Computed values

tetragonal LiCuO (I4/mmm) / PBEsol+D3(BJ) / harmonic mean of the directional hole effective masses: 2.560 m_0
rhombohedral Sb2S3 (R-3m) / PBE+D3(BJ) (remark: doubtful: the gap is so narrow that the bands may be inverted) / harmonic mean of the directional hole effective masses: 0.277 m_0
trigonal Sn2GeSiO8 (P3) / DFT-LDA / harmonic mean of the directional hole effective masses: 2.919 m_0
monoclinic ScGaAl2O6 (Cm) / DFT (PBE) (remark: doubtful) / harmonic mean of the directional hole effective masses: 3.625 m_0
trigonal Al2PAs (P3m1), [0001], [1-100] shear strain component = +2.4% / GLLB-SC / harmonic mean of the directional hole effective masses: 0.411 m_0
tausonite (SrTiO3), +2% biaxial strain parallel to (001) / DFT (PBE) (remark: doubtful) / harmonic mean of the directional hole effective masses: 1.220 m_0
monoclinic Al3InN4 (Cm), +1.5% strain along the [010] axis, no transverse cell relaxation / DFT (PBEsol) (remark: doubtful) / harmonic mean of the directional hole effective masses: 1.054 m_0
alpha-PbO2-type SnO2 / SCAN (remark: doubtful) / harmonic mean of the directional hole effective masses: 2.258 m_0